Computed values

HSE06+BSE predicts that the (111) surface of cubic Ca2Sn (Fm-3m) (8.6 Å film) has a binding energy of the lowest direct exciton of 0.449 eV and an energy of the lowest bright exciton of 0.989 eV.